DFT results

| Formula | Symmetry | System | Method | Remark | Result |
|---|---|---|---|---|---|
| orthorhombic distrontium cuprate (Sr2CuO3) | Immm, orthorhombic | - | vdW-DF-C09 | - | density of states within about 0.4 eV of the Fermi level 0.127 states/eV per atom |
| monoclinic TaCoTe2 | P21/c, monoclinic | P(Te) (5-fold site), substituted fraction x = 1/16 | r²SCAN+D3(BJ) | - | density of states within about 0.4 eV of the Fermi level 0.684 states/eV per atom |
| Cd5S2SeTe2 | Cm | - | MS1 | - | computed smallest direct gap 0.783 eV |
| triclinic Sc5SbTe5 | P-1, triclinic | neutral Sb(Te) (site 2 of 3), vs. pure elements, 33 atoms/cell | r2SCAN meta-GGA | - | formation energy 0.66 eV |
| triclinic Al6PAsSb4 | P1, triclinic | Sn(Al) (site 6 of 6), substituted fraction x = 1/24 | SOGGA11 | - | computed widest gap near the Fermi level 0.305 eV; computed gap between filled and empty levels 0.000 eV |
| trigonal Cr4TiSe8 | P-3m1, trigonal | Bi(Se) (4-fold site), substituted fraction x = 1/16 | rMS-RPBEl | doubtful: it includes the strain energy of another functional's geometry | substitution energy 1.56 eV |
| monoclinic Hf4S5Te3 | Pm, monoclinic | - | HSE06+D3(BJ) | - | computed gap between filled and empty levels 0.199 eV |
| Pd2AgCu3 | - | (101) surface slab, thickness ≈ 8 Å, indexed as {310} in the underlying cubic cell | HISS | - | computed band gap 0.00 eV |
| tetragonal PtPd2Al | I4/mcm, tetragonal | - | DFT (PBEsol) | - | lowest optical phonon at the zone centre (negative if imaginary) 64.10 cm⁻¹ |
| hexagonal Hf3GaN2 | P63/mmc, hexagonal | C(N), substituted fraction x = 1/16 | r2SCAN meta-GGA | - | substitution energy 1.30 eV |
| tetragonal YHfSb | P4/nmm, tetragonal | (100) surface plane, film thickness 8.5 Å | optB86b-vdW | - | density of states within about 0.2 eV of the Fermi level 1.163 states/eV per atom |
| cubic LiMn3Pt4Sn4 | P-43m, cubic | - | HSE12s | - | computed band gap 0.00 eV |